Formula & Theory & Remark & ΔE$_{seg}$ (reference: most stable solute site in bulk Ir, negative = segregation favored) [eV] \\
\hline
S diffusion along the Σ9 (221)[1-10] symmetric tilt grain boundary in fcc Ir & RPBE & the same calculation in r2SCAN missed its lab check & -1.37 \\